Calculated properties

gaseous ZrF(OH), name: fluoro(hydroxo)zirconium / r2SCAN-D4//ωB97X-D3(BJ) (remark: not checked against measurements) / vertical detachment energy of the anion 0.71 eV
the reaction CC(O)CHC(CF3)O* → CHC(CF3)O* + CCO* on Ru(0001) / harmonic transition-state theory on optB88-vdW//rev-vdW-DF2 (remark: the same calculation in rev-vdW-DF2 missed its lab check on barriers) / lg(k_fwd/s⁻¹) at 200 °C 9.1 / lg(k_fwd/s⁻¹) at 300 °C 10.0 / lg(k_fwd/s⁻¹) at 400 °C 10.7 / common logarithm of the rate constant of the back reaction in s⁻¹ per site, at 300 °C and unit coverages 3.6
first intermediate in the aqueous cleavage of the Ge-O bond of Ge(OH)3-OSiH3 (a cluster model of SiGe's oxide) by HF with H3O⁺, 3 further explicit waters, etchant at 1 mol/L, its parts already together, associative path; at this point: adduct / ωB97M-V/SMD//B3LYP-D4 / Wiberg index of the scissile Ge–O bond to the leaving group 0.57 / IAO net charge q(Ge) of the central atom 1.77 e / partial charge on the leaving oxygen from intrinsic atomic orbital analysis -0.98 e / new-bond Ge–F Wiberg index 0.48
antipolar orthorhombic (Pbca) Hf0.5Zr0.5O2 co-doped with 12.5 cat.% In and 12.5 cat.% Nb, 0 GPa, Hf12Zr12In4Nb4O64 quasirandom supercell, single configuration / HSE06 on r2SCAN+rVV10 geometries (remark: not checked against measurements) / highest occupied level relative to that of the polar Pca2_1 phase, aligned at the anions -0.04 eV / conduction-band-minimum shift from the polar Pca21 phase's value, anion-aligned -0.09 eV
gas-phase reaction Rh(Me-amd)(C2H4)2 + NH3 → Rh(NH2)(C2H4)2 + HMe-amd, Me-amd: N,N'-dimethylacetamidinato / PBE0-D3(BJ) (remark: not checked against measurements; the saddle lies below the separated products; the barrier from the reactants' complex may be much higher) / one-step enthalpic barrier at 298 K, measured from the isolated reactants -8.6 kJ/mol / ΔS^‡ of the elementary step at 298 K and 1 bar, vs. separated reactants -183 J/(mol K)
Al(C2H5)3* → Al(C2H5)2* + C2H5* on Al/RuAl(100) (Al-terminated substrate, 14.9 added Al/nm²), in-plane cell area 1.07 nm² / RPBE//rev-vdW-DF2 (remark: an adsorbed state may be short-lived; the layer is metastable; no saddle, as the path falls straight to the products; the top lies below the separated reactants or products) / barrier along the proposed path, relative to the adsorbed reactant -0.02 eV
otherwise H-passivated Si(110) surface, reaction SiH2Cl2(g) → SiH2Cl* + Cl* (dissociative adsorption) at two bonded surface atoms (bare Si and bare Si), A = 1.25 nm² per surface cell / RPBE//r2SCAN+rVV10 (remark: not checked against measurements) / E_ads before reaction (negative = bound) 0.22 eV / E(product) − E(separated reactants) -1.33 eV
a-InGaZnO4, O atom (neighbours Ga at 1.90 Å (which has 4 O), Ga at 1.90 Å (4 O), Zn at 2.09 Å (4 O), Zn at 2.20 Å (5 O); 2.72 Å from the defect) at an O vacancy (charge +2; the missing O was bonded to 1 Ga and 3 Zn; nearest metals Zn at 2.1 Å, Zn at 2.6 Å, Zn at 2.7 Å, Ga at 2.9 Å and In at 3.5 Å) / HSE06 on r2SCAN geometries (remark: such values missed their lab check; a learned potential made the glass) / ¹⁷O quadrupole coupling C_Q (eQV_zz/h) 3.85 MHz / η (EFG) 0.25